## CaAg6Ga6 in Immm
r2SCAN meta-GGA results
450 nm reflectance: 71 %
550 nm reflectance: 71 %
633 nm reflectance: 74 %
650 nm reflectance: 74 %

## NaCaPS4 in P21/m
r2SCAN meta-GGA results
calculated bandgap: 2.86 eV